Computed values

When orthorhombic Sc3Ni4Si4 in Immm is calculated with r2SCAN, the product λ⟨ω²⟩ of EPC constant and mean square phonon frequency is 216 meV² and the α²F-weighted log-average phonon energy from r2SCAN, including any correction for SOC is 24.6 meV.
When cubic Pt3Ga7 in Im-3m is calculated with r2SCAN, the product λ⟨ω²⟩ of EPC constant and mean square phonon frequency is 76.2 meV² and the ω_log (r2SCAN) is 12.2 meV.
We ran Eliashberg theory (on r²SCAN's linear response, with PBEsol's spin-orbit correction) on rhombohedral Pt3Te8 in R-3 and found that its product λ⟨ω²⟩ of EPC constant and mean square phonon frequency is 55.4 meV² and its α²F-weighted log-average phonon energy from r2SCAN, including any correction for SOC is 8.9 meV.
When B19 WIr is calculated with Eliashberg theory (on r²SCAN's linear response, with PBEsol's spin-orbit correction), the product λ⟨ω²⟩ of EPC constant and mean square phonon frequency is 155.8 meV² and the α²F-weighted log-average phonon energy from r2SCAN, including any correction for SOC is 17.0 meV.
When YNi4In6 in I-42m is calculated with r2SCAN, the product λ⟨ω²⟩ of EPC constant and mean square phonon frequency is 39.1 meV² and the α²F-weighted log-average phonon energy from r2SCAN, including any correction for SOC is 11.2 meV.
When rhombohedral PtTe in R-3m is calculated with Eliashberg theory (on r²SCAN's linear response, with PBEsol's spin-orbit correction), the product λ⟨ω²⟩ of EPC constant and mean square phonon frequency is 65.2 meV² and the α²F-weighted log-average phonon energy from r2SCAN, including any correction for SOC is 9.2 meV.
We ran r2SCAN on monoclinic Pr3Pt8Ga3 in C2/m and found that its product λ⟨ω²⟩ of EPC constant and mean square phonon frequency is 48.5 meV² and its ω_log (r2SCAN) is 8.1 meV.
We ran Eliashberg theory (on r²SCAN's linear response, with PBEsol's spin-orbit correction) on CaHg3 in P63/mmc and found that its product λ⟨ω²⟩ of EPC constant and mean square phonon frequency is 38.4 meV² and its α²F-weighted log-average phonon energy from r2SCAN, including any correction for SOC is 4.9 meV.
We ran r2SCAN on tetragonal CaAg2Si2 in I4/mmm and found that its product λ⟨ω²⟩ of EPC constant and mean square phonon frequency is 165.8 meV² and its α²F-weighted log-average phonon energy from r2SCAN, including any correction for SOC is 19.8 meV.
We ran r2SCAN on tetragonal Ba3Nb2O7 in I4/mmm and found that its product λ⟨ω²⟩ of EPC constant and mean square phonon frequency is 378 meV² and its α²F-weighted log-average phonon energy from r2SCAN, including any correction for SOC is 32.0 meV.
We ran r2SCAN on orthorhombic SmAgAs2 in Pnma and found that its product λ⟨ω²⟩ of EPC constant and mean square phonon frequency is 54.3 meV² and its α²F-weighted log-average phonon energy from r2SCAN, including any correction for SOC is 13.9 meV.
When hexagonal Zr3C2S in P63/mmc is calculated with r2SCAN, the product λ⟨ω²⟩ of EPC constant and mean square phonon frequency is 329 meV² and the α²F-weighted log-average phonon energy from r2SCAN, including any correction for SOC is 33.6 meV.